Simulation summary

Crystal  Symmetry  Method  Mean atomic volume [A^3/atom]
Mg3N2  C2/m  r²SCAN  12
LiSc3O3N  Pm-3m  PBEsol  10
CdSnP2  P-4m2  HSE06  25
MgTaN2  P6_3/mmc  r²SCAN  10